Computed values

transition-state theory on ωB97M-V//r2SCAN+rVV10 predicts that the reaction PH2(tBu) → C4H10P* + H* (by P-H scission, with the H going to the surface's O, opening one of the surface's Si-O bonds; PH2(tBu) = (tert-butyl)phosphine) on SiOCH, modeled as methylated amorphous SiO2 with 2.8 Si-CH3 and 1.4 OH per nm² (1.45 nm² supercell, gas pressure 10 Pa) (remark: r2SCAN+rVV10 missed its lab check on sticking probabilities; one patch of a glass that a learned potential made; the slab may have a lower form; with estimated vibrations) has a lg(k/s⁻¹) for the reaction starting from the adsorbed state, 250 °C of -18.9.